DFT results

FeGd6Te2 (space group P-62m) by r2SCAN -> bulk modulus B0 55 GPa
ScNiGa (space group P-62m) by r2SCAN -> bulk modulus B0 121 GPa
Ag2LaSn (space group Fm-3m) by PBE -> bulk modulus B0 66 GPa
Au2Hf3 (space group P4/nmm) by r2SCAN -> bulk modulus B0 145 GPa
B3Na2 (space group I4/mmm) by r²SCAN+rVV10 -> bulk modulus B0 54 GPa
K2NiF4-type F4K2Mg by r²SCAN+rVV10 -> bulk modulus B0 57 GPa
RbCoSn3 (space group P63/mmc) by r²SCAN+rVV10 -> bulk modulus B0 19 GPa
Cr3Si-type Nb3Sb by PBE -> bulk modulus B0 172 GPa